Computed values

Compound  Space group  System  Functional  Remark  Formation energy [eV]
WTiC2  P-6m2, #187  neutral interstitial Ti (Ti_{i}), vs. pure elements, 32 atoms/cell  PET-OMat-S (machine-learned potential)  -  1.86
B5N3As2  R3m, #160  neutral N vacancy defect (VN) (site 3 of 3), vs. pure elements, 40 atoms/cell  DFT-PBE  doubtful: it includes the strain energy of another functional's geometry  0.65